Computed values

[PET-MAD-S 1.6+D3(BJ) (machine-learned potential)] NaCu₃ZrSe₂S₂ [#35]: formation energy from the elements = -0.86 eV/atom
[GGA-PBEsol] AgCu₇ [#187]: V/N = 13.3 Å³/atom
[r²SCAN] Mn₄Fe₂PbSi [#115]: DOS within ~0.2 eV of E_F = 0.620 states/eV per atom, spin polarisation near the Fermi level = 1.82 %, highest spin magnetic moment among all atomic sites = 3.210 μB
[GLLB-SC] HgN₃ [#14]: calculated direct band gap = 3.702 eV
[GGA-PBEsol] CrIr₅As [#123]: V/N = 14.5 Å³/atom
[MACE-MPA-0 (machine-learned potential)] Ce₂ZnNiN [#123]: bulk elastic modulus = 87 GPa
[HSE] Mg₂Pb₂P₃As [#5]: calculated direct band gap = 0.917 eV, shear modulus (VRH average) = 25.01 GPa, VRH Young's modulus = 64.90 GPa, isotropic Poisson ratio (VRH) = 0.297, isotropic aggregate V_P = 4.225 km s⁻¹, transverse elastic wave velocity in the polycrystal = 2.269 km s⁻¹
[GGA-PBEsol] SrV₂O₆ [#162] (remark: doubtful): hole effective mass (harmonic mean over directions) = 1.105 mₑ